ωB97M-V/C-PCM//B3LYP-D4 predicts that the reaction of the OH⁻ anion with Sc(OH)2(H2O)–OSc(OH)2(H2O) (model compound for Sc2O3) that cleaves the Sc–O linkage in water (3 further explicit waters, etchant at 1 mol/L, hydrolysis) (remark: this method missed its lab check; includes the metal's uptake of water; the metal may hold too few waters; forms with a further bridge, which can be much lower, were left out) has a G(reactant complex) − G(separated reactants) at 25 °C of -121.4 kJ mol⁻¹, a ΔGTS relative to the free reactants for Sc–O bond scission at 25 °C of -69.3 kJ mol⁻¹ and a Gibbs free energy change from the separated reactants to the product complex at 25 °C of -74.4 kJ mol⁻¹.
r2SCAN-D4/SMD//B3LYP-D4 predicts that the aqueous oxidation of the In-Sb bond of In(OH)2(H2O)-SbH2 (a cluster model of InSb) by H2O2 (3 further explicit waters, etchant at 1 mol/L, multistep oxidation) (remark: this method missed its lab check; includes the metal's uptake of water; the metal may hold too few waters) has a G(reactant complex) − G(separated reactants) at 25 °C of -20.1 kJ mol⁻¹, a free energy of activation from the separated reactants to the first transition state at 25 °C (In–O bond formation with 2 hydrogen transfers) of -1.4 kJ mol⁻¹, a relative free energy of the pre-cleavage intermediate carrying a new non-aqua ligand on the metal (25 °C, sum of isolated reactants set to zero) of -21.8 kJ mol⁻¹, a ΔG(isolated reactants → TS2) at 25 °C (Sb-O formation, In-Sb and O-O cleavage and H transfer in TS2) of 41.9 kJ mol⁻¹ and a Gibbs free energy change from the separated reactants to the product complex at 25 °C of -298.7 kJ mol⁻¹.
ωB97M-V/C-PCM//B3LYP-D4 predicts that the Si-H cleavage reaction between the F⁻ anion and silicon in aqueous media (cluster model: SiH(SiH3)2-H) (1 further explicit water, etchant at 1 mol/L, associative path) (remark: this method missed its lab check; with so few waters the separated reactants lie too high, so the etchant seems too reactive) has a G(reactant complex) − G(separated reactants) at 25 °C of 18.9 kJ mol⁻¹, a Gibbs free energy of the first transition state (Si-F bond formation) relative to the separated reactants at 25 °C of 25.2 kJ mol⁻¹, a free energy of the adduct intermediate relative to the isolated reactants at 25 °C of 8.7 kJ mol⁻¹, a ΔG(TS2, Si–H cleavage + H transfer) vs. separated reactants at 25 °C of 88.8 kJ mol⁻¹ and a Gibbs free energy change from the separated reactants to the product complex at 25 °C of -41.2 kJ mol⁻¹.
ωB97M-V/C-PCM//B3LYP-D4 gives the breaking of the Si-N bond by F⁻(aq) in silicon nitride modeled as the cluster Si(NH2)2F-NHSiH3 (6 further explicit waters, etchant at 1 mol/L, associative path) (remark: this method missed its lab check) a G(reactant complex) − G(separated reactants) at 25 °C of 20.6 kJ mol⁻¹, a Gibbs free energy of the first transition state (Si-O bond formation) relative to the separated reactants at 25 °C of 49.2 kJ mol⁻¹, a Gibbs free energy of the first intermediate (adduct) relative to the separated reactants at 25 °C of 42.1 kJ mol⁻¹, a TS2 free energy vs. free reactants (2 H transfers, 25 °C) of 60.0 kJ mol⁻¹, a ΔG(IM2) relative to isolated reactants (adduct, T = 25 °C) of 49.9 kJ mol⁻¹ and a Gibbs energy ΔG of transition state 3 (hydrogen transfer step) with respect to infinitely separated reactants at 25 °C of 55.0 kJ mol⁻¹.
r2SCAN-D4/SMD//B3LYP-D4 gives the reaction of the OH⁻ anion with Si(OSiH3)(OH)F–OSiH3 (model compound for SiO2) that cleaves the Si–O linkage in water (3 further explicit waters, etchant at 1 mol/L, associative path) (remark: this method missed its lab check) a G(reactant complex) − G(separated reactants) at 25 °C of -29.7 kJ mol⁻¹, a Gibbs free energy of the first transition state (Si-O bond formation) relative to the separated reactants at 25 °C of 23.7 kJ mol⁻¹, a free energy of the adduct intermediate relative to the isolated reactants at 25 °C of -26.3 kJ mol⁻¹, a Gibbs free energy of TS2 (Si–O bond cleavage) relative to the separated reactants at 25 °C of 5.1 kJ mol⁻¹ and a Gibbs free energy change from the separated reactants to the product complex at 25 °C of -28.1 kJ mol⁻¹.
LC-ωPBE-D3(BJ)/SMD//B3LYP-D4 gives the breaking of the Si-N bond of the SiN_x model cluster Si(NH2)2(OH)-N(SiH3)2 by the HF/H3O⁺ pair in water (3 further explicit waters, etchant at 1 mol/L, its parts already together, associative path) (remark: this method missed its lab check) a G(reactant complex) − G(separated reactants) at 25 °C of -16.1 kJ mol⁻¹, a Gibbs free energy of the first transition state (Si-F bond formation and H transfer) relative to the separated reactants at 25 °C of -9.4 kJ mol⁻¹, a Gibbs free energy of the first intermediate (adduct) relative to the separated reactants at 25 °C of -44.6 kJ mol⁻¹, a TS2 free energy vs. free reactants (2 H transfers, 25 °C) of -45.8 kJ mol⁻¹, a ΔG(IM2) relative to isolated reactants (adduct, T = 25 °C) of -96.5 kJ mol⁻¹ and a ΔG(TS3, Si–O formation) vs. separated reactants at 25 °C of -74.3 kJ mol⁻¹.
LC-ωPBE-D3(BJ)/SMD//B3LYP-D4 predicts that the scission of the Si-N bond of SiF3-N(SiH3)2 (a Si3N4 model cluster) by OH⁻ in aqueous solution (3 further explicit waters, etchant at 1 mol/L, associative path) (remark: this method missed its lab check) has a G(reactant complex) − G(separated reactants) at 25 °C of 35.9 kJ mol⁻¹, a Gibbs free energy of the first intermediate (adduct) relative to the separated reactants at 25 °C of -76.2 kJ mol⁻¹, a Gibbs free energy of TS2 (Si–O bond formation) relative to the separated reactants at 25 °C of -31.7 kJ mol⁻¹, a ΔG(IM2) relative to isolated reactants (adduct, T = 25 °C) of -36.7 kJ mol⁻¹, a free energy of TS3 with respect to the isolated reactants at 25 °C for Si–N bond cleavage with 2 hydrogen transfers of 3.0 kJ mol⁻¹ and a Gibbs free energy change from the separated reactants to the product complex at 25 °C of -93.2 kJ mol⁻¹.
ωB97M-V/C-PCM//B3LYP-D4 gives the aqueous cleavage of the Sn-O bond of Sn(OH)3-OSn(OH)3 (a cluster model of SnO2) by OH⁻ (3 further explicit waters, etchant at 1 mol/L, hydrolysis) (remark: this method missed its lab check; includes the metal's uptake of water; the metal may hold too few waters; forms with a further bridge, which can be much lower, were left out) a G(reactant complex) − G(separated reactants) at 25 °C of -150.3 kJ mol⁻¹, a ΔGTS relative to the free reactants for Sn–O bond scission at 25 °C of -105.9 kJ mol⁻¹ and a Gibbs free energy change from the separated reactants to the product complex at 25 °C of -107.8 kJ mol⁻¹.
ωB97M-V/C-PCM//B3LYP-D4 predicts that the SiF3-OB(OH)2 + H3PO4 reaction in water (Si–O cleavage, borosilicate glass cluster model) (3 further explicit waters, etchant at 1 mol/L, associative path) (remark: this method missed its lab check) has a G(reactant complex) − G(separated reactants) at 25 °C of 25.2 kJ mol⁻¹, a Gibbs free energy of the first intermediate (adduct) relative to the separated reactants at 25 °C of 15.2 kJ mol⁻¹, a relative Gibbs energy of TS2 (Si-O formation and H transfer, 25 °C, separated reactants = 0) of 28.9 kJ mol⁻¹, a ΔG(IM2) relative to isolated reactants (adduct, T = 25 °C) of 5.9 kJ mol⁻¹, a Gibbs energy ΔG at 25 °C of the third intermediate (an adduct) referenced to infinitely separated reactants of 17.8 kJ mol⁻¹ and a free energy ΔG of the fourth reaction intermediate referenced to infinitely separated reactants (adduct, 25 °C) of 32.0 kJ mol⁻¹.
LC-ωPBE-D3(BJ)/SMD//B3LYP-D4 gives Sn-O scission by HOAc (aqueous, SnO2 modeled as the cluster Sn(OH)3-OSn(OH)3) (3 further explicit waters, etchant at 1 mol/L, a path on which the metal first binds the new group) (remark: this method missed its lab check; includes the metal's uptake of water; the metal may hold too few waters; forms with a further bridge, which can be much lower, were left out) a G(reactant complex) − G(separated reactants) at 25 °C of -42.8 kJ mol⁻¹, a Gibbs free energy of the first transition state (Sn-O bond formation) relative to the separated reactants at 25 °C of -31.6 kJ mol⁻¹, a relative free energy of the pre-cleavage intermediate carrying a new non-aqua ligand on the metal (25 °C, sum of isolated reactants set to zero) of -86.5 kJ mol⁻¹, a Gibbs energy of the second transition state relative to the separated reactants (Sn-O forms and Sn-O breaks, 25 °C) of -30.8 kJ/mol and a Gibbs free energy change from the separated reactants to the product complex at 25 °C of -61.8 kJ mol⁻¹.
ωB97M-V/C-PCM//B3LYP-D4 predicts that Y–O bond cleavage in Y(OH)F(H2O)-OY(OH)2(H2O) (a cluster model of Y2O3) by HCl in aqueous solution (3 further explicit waters, etchant at 1 mol/L, its parts already together, a path on which the metal first binds the new group) (remark: this method missed its lab check; includes the metal's uptake of water; the metal may hold too few waters; forms with a further bridge, which can be much lower, were left out) has a G(reactant complex) − G(separated reactants) at 25 °C of -147.2 kJ mol⁻¹, a Gibbs free energy of the first transition state (Y-Cl bond formation) relative to the separated reactants at 25 °C of -140.3 kJ mol⁻¹, a relative free energy of the pre-cleavage intermediate carrying a new non-aqua ligand on the metal (25 °C, sum of isolated reactants set to zero) of -202.6 kJ mol⁻¹, a Gibbs free energy of TS2 (Y–O bond cleavage) relative to the separated reactants at 25 °C of -129.2 kJ mol⁻¹ and a Gibbs free energy change from the separated reactants to the product complex at 25 °C of -137.3 kJ mol⁻¹.
r2SCAN-D4/SMD//B3LYP-D4 predicts that the aqueous cleavage of the Ga-N bond of Ga(OH)2(H2O)-NHGa(OH)2(H2O) (a cluster model of GaN) by HF2⁻ (3 further explicit waters, etchant at 1 mol/L, a path on which the metal first binds the new group) (remark: this method missed its lab check; includes the metal's uptake of water; the metal may hold too few waters; forms with a further bridge, which can be much lower, were left out) has a G(reactant complex) − G(separated reactants) at 25 °C of -18.5 kJ mol⁻¹, a Gibbs free energy of the first transition state (Ga-F bond formation) relative to the separated reactants at 25 °C of 0.4 kJ mol⁻¹, a free-energy difference at 25 °C (first intermediate, with the bond intact and a non-water entering group attached to the metal, minus separated reactants) of -23.3 kJ mol⁻¹, a Gibbs free energy of TS2 (Ga–F bond formation and 2 H transfers) relative to the separated reactants at 25 °C of -18.1 kJ mol⁻¹, a Gibbs free energy change at 25 °C from the separated reactants to the second intermediate, with the bond intact and a new non-water ligand on the metal center of -47.5 kJ mol⁻¹ and a relative Gibbs energy of TS3 (Ga-N scission, 25 °C, separated reactants = 0) of 11.1 kJ mol⁻¹.
ωB97M-V/C-PCM//B3LYP-D4 gives aqueous-phase oxidation by the HO2⁻ anion of the Ge–H bond in SiGe modeled as a GeH(SiH3)F–H cluster (3 further explicit waters, etchant at 1 mol/L, multistep oxidation) (remark: this method missed its lab check) a G(reactant complex) − G(separated reactants) at 25 °C of 26.2 kJ mol⁻¹, a free energy of the adduct intermediate relative to the isolated reactants at 25 °C of -25.2 kJ mol⁻¹ and a Gibbs free energy change from the separated reactants to the product complex at 25 °C of -385.7 kJ mol⁻¹.
r2SCAN-D4/SMD//B3LYP-D4 gives the aqueous Si(NH2)(OH)2-OSiH3 + HF reaction (Si–O cleavage, silicon oxynitride cluster model) (3 further explicit waters, etchant at 1 mol/L, associative path) (remark: this method missed its lab check) a G(reactant complex) − G(separated reactants) at 25 °C of -6.9 kJ mol⁻¹, a Gibbs free energy of the first transition state (Si-F bond formation) relative to the separated reactants at 25 °C of 3.4 kJ mol⁻¹, a Gibbs free energy of the first intermediate (adduct) relative to the separated reactants at 25 °C of -45.3 kJ mol⁻¹, a Gibbs free energy of TS2 (Si–O bond formation) relative to the separated reactants at 25 °C of 0.8 kJ mol⁻¹, a ΔG(IM2) relative to isolated reactants (adduct, T = 25 °C) of -6.8 kJ mol⁻¹ and a Gibbs energy ΔG of transition state 3 (involving 3 hydrogen transfers) at 25 °C referenced to the reactants at infinite separation of 16.8 kJ mol⁻¹.
ωB97M-V/C-PCM//B3LYP-D4 predicts that the aqueous cleavage of the Hf-O bond of Hf(OH)3-OHf(OH)3 (a cluster model of HfO2) by oxalic acid (3 further explicit waters, etchant at 1 mol/L, a path on which the metal first binds the new group) (remark: this method missed its lab check; includes the metal's uptake of water; the metal may hold too few waters; forms with a further bridge, which can be much lower, were left out) has a G(reactant complex) − G(separated reactants) at 25 °C of -118.1 kJ mol⁻¹, a Gibbs free energy of the first transition state (Hf-O bond formation) relative to the separated reactants at 25 °C of -124.9 kJ mol⁻¹, a free-energy difference at 25 °C (first intermediate, with the bond intact and a non-water entering group attached to the metal, minus separated reactants) of -156.0 kJ mol⁻¹, a Gibbs free energy of TS2 (Hf–O bond formation) relative to the separated reactants at 25 °C of -113.9 kJ mol⁻¹, a Gibbs free energy change at 25 °C from the separated reactants to the second intermediate, with the bond intact and a new non-water ligand on the metal center of -177.5 kJ mol⁻¹ and a Gibbs free energy change from the separated reactants to the product complex at 25 °C of -160.1 kJ mol⁻¹.
PBE0-D3(BJ)/SMD//B3LYP-D4 predicts that Ga–As bond cleavage in GaCl2(H2O)-AsH2 (a cluster model of GaAs) by HF in aqueous solution (3 further explicit waters, etchant at 1 mol/L, a path on which the metal first binds the new group) (remark: this method missed its lab check; includes the metal's uptake of water; the metal may hold too few waters) has a G(reactant complex) − G(separated reactants) at 25 °C of -0.8 kJ mol⁻¹, a Gibbs free energy of the first transition state (Ga-F bond formation and H transfer) relative to the separated reactants at 25 °C of 29.5 kJ mol⁻¹, a free-energy difference at 25 °C (first intermediate, with the bond intact and a non-water entering group attached to the metal, minus separated reactants) of -4.1 kJ mol⁻¹, a Gibbs free energy of the second transition state (H transfer) relative to the separated reactants at 25 °C of 37.5 kJ mol⁻¹, a Gibbs free energy change at 25 °C from the separated reactants to the second intermediate, with the bond intact and a new non-water ligand on the metal center of 15.9 kJ mol⁻¹ and a Gibbs free energy change from the separated reactants to the product complex at 25 °C of -3.8 kJ mol⁻¹.
ωB97M-V/SMD//B3LYP-D4 gives the aqueous oxidation of the Si-C bond of Si(OH)3-CH2SiH3 (a cluster model of SiC or SiCO) by peracetic acid (3 further explicit waters, etchant at 1 mol/L, multistep oxidation) (remark: this method missed its lab check) a G(reactant complex) − G(separated reactants) at 25 °C of 15.4 kJ mol⁻¹, a Gibbs free energy of the first transition state (Si-O bond formation and H transfer) relative to the separated reactants at 25 °C of 99.2 kJ mol⁻¹, a free energy of the adduct intermediate relative to the isolated reactants at 25 °C of 54.9 kJ mol⁻¹ and a Gibbs free energy change from the separated reactants to the product complex at 25 °C of -301.0 kJ mol⁻¹.
r2SCAN-D4/SMD//B3LYP-D4 gives acid hydrolysis of the Ti–N bond by aqueous H3O⁺ in the Ti(OH)3-NHTi(OH)3 cluster model of an oxidized titanium nitride surface (3 further explicit waters, etchant at 1 mol/L, hydrolysis) (remark: this method missed its lab check; includes the metal's uptake of water; the metal may hold too few waters; forms with a further bridge, which can be much lower, were left out) a G(reactant complex) − G(separated reactants) at 25 °C of -37.1 kJ mol⁻¹, a ΔGTS relative to the free reactants for Ti–N bond scission at 25 °C of -6.9 kJ mol⁻¹ and a Gibbs free energy change from the separated reactants to the product complex at 25 °C of -82.5 kJ mol⁻¹.
r2SCAN-D4/SMD//B3LYP-D4 predicts that the breaking of the Si-N bond of the SiN_x model cluster Si(NH2)3-N(SiH3)2 by the HF/H3O⁺ pair in water (3 further explicit waters, etchant at 1 mol/L, its parts already together, associative path) (remark: this method missed its lab check) has a G(reactant complex) − G(separated reactants) at 25 °C of -26.6 kJ mol⁻¹, a Gibbs free energy of the first transition state (Si-O bond formation) relative to the separated reactants at 25 °C of -19.3 kJ mol⁻¹, a Gibbs free energy of the first intermediate (adduct) relative to the separated reactants at 25 °C of -41.7 kJ mol⁻¹, a ΔG(IM2) relative to isolated reactants (adduct, T = 25 °C) of -91.4 kJ mol⁻¹, a Gibbs energy ΔG at 25 °C of the third intermediate (an adduct) referenced to infinitely separated reactants of -89.2 kJ mol⁻¹ and a Gibbs energy of the Si–F bond-forming transition state TS4 referenced to infinitely separated reactants at 25 °C of -58.5 kJ mol⁻¹.
ωB97M-V/C-PCM//B3LYP-D4 gives acid hydrolysis of the Ga–As bond in the GaAs cluster model Ga(OH)2(H2O)-AsH2 by aqueous H3O⁺ (1 further explicit water, etchant at 1 mol/L, hydrolysis) (remark: this method missed its lab check; includes the metal's uptake of water; the metal may hold too few waters; with so few waters the separated reactants lie too high, so the etchant seems too reactive) a G(reactant complex) − G(separated reactants) at 25 °C of -35.5 kJ mol⁻¹, a ΔG‡ of the first step (H transfer) measured from the separated reactants at 25 °C of 51.3 kJ mol⁻¹, a ΔG(separated reactants → intermediate) at 25 °C (bond intact, no new groups on the metal other than aqua ligands) of 13.3 kJ mol⁻¹ and a Gibbs free energy change from the separated reactants to the product complex at 25 °C of 6.4 kJ mol⁻¹.
ωB97M-V/SMD//B3LYP-D4 predicts that the aqueous cleavage of the W-O bond of WO2(OH)-OWO2OH (a cluster model of WO3) by H3PO4 (3 further explicit waters, etchant at 1 mol/L, a path on which the metal first binds the new group) (remark: this method missed its lab check; includes the metal's uptake of water; the metal may hold too few waters; forms with a further bridge, which can be much lower, were left out) has a G(reactant complex) − G(separated reactants) at 25 °C of -28.8 kJ mol⁻¹, a Gibbs free energy of the first transition state (W-O bond formation) relative to the separated reactants at 25 °C of -23.4 kJ mol⁻¹, a free-energy difference at 25 °C (first intermediate, with the bond intact and a non-water entering group attached to the metal, minus separated reactants) of -33.5 kJ mol⁻¹, a Gibbs free energy of TS2 (W–O bond formation) relative to the separated reactants at 25 °C of -9.2 kJ mol⁻¹, a Gibbs free energy change at 25 °C from the separated reactants to the second intermediate, with the bond intact and a new non-water ligand on the metal center of -16.1 kJ mol⁻¹ and a Gibbs free energy change from the separated reactants to the product complex at 25 °C of 9.9 kJ mol⁻¹.
r2SCAN-D4/SMD//B3LYP-D4 predicts that H3PO4-assisted hydrolysis of the Si–O bond in the silicon oxynitride cluster model Si(OSiH3)2(NH2)-OSiH3 in aqueous solution (3 further explicit waters, etchant at 1 mol/L, associative path) (remark: this method missed its lab check) has a G(reactant complex) − G(separated reactants) at 25 °C of 16.2 kJ mol⁻¹, a Gibbs free energy of the first transition state (Si-O bond formation) relative to the separated reactants at 25 °C of 28.7 kJ mol⁻¹, a Gibbs free energy of the first intermediate (adduct) relative to the separated reactants at 25 °C of 9.8 kJ mol⁻¹, a Gibbs free energy of the second transition state (H transfer) relative to the separated reactants at 25 °C of 14.5 kJ mol⁻¹, a ΔG(IM2) relative to isolated reactants (adduct, T = 25 °C) of -8.0 kJ mol⁻¹ and a Gibbs free energy change from the isolated reactants to the third transition state (coupled Si-O cleavage and H transfer) at 25 °C of 20.4 kJ mol⁻¹.
PBE0-D3(BJ)/SMD//B3LYP-D4 gives the aqueous cleavage of the Si-Ge bond of SiH2(OH)-Ge(SiH3)3 (a cluster model of SiGe) by HF2⁻ (3 further explicit waters, etchant at 1 mol/L, associative path) (remark: this method missed its lab check) a G(reactant complex) − G(separated reactants) at 25 °C of 13.0 kJ mol⁻¹, a Gibbs free energy of the first intermediate (adduct) relative to the separated reactants at 25 °C of 34.3 kJ mol⁻¹, a ΔG of the second intermediate vs. separated reactants (bond broken, new group bound to the center, 25 °C) of 3.2 kJ mol⁻¹, a Gibbs energy ΔG of transition state 3 (hydrogen transfer step) with respect to infinitely separated reactants at 25 °C of 20.4 kJ mol⁻¹ and a Gibbs free energy change from the separated reactants to the product complex at 25 °C of -53.9 kJ mol⁻¹.
PBE0-D3(BJ)/SMD//B3LYP-D4 gives the aqueous Si(SiH3)3–F + H3O⁺ acid hydrolysis reaction (Si–F cleavage, cluster model of Si following a halogen etch) (1 further explicit water, etchant at 1 mol/L, direct path with no adduct) (remark: this method missed its lab check; with so few waters the separated reactants lie too high, so the etchant seems too reactive) a G(reactant complex) − G(separated reactants) at 25 °C of 30.7 kJ mol⁻¹ and a Gibbs free energy change from the separated reactants to the product complex at 25 °C of 71.7 kJ mol⁻¹.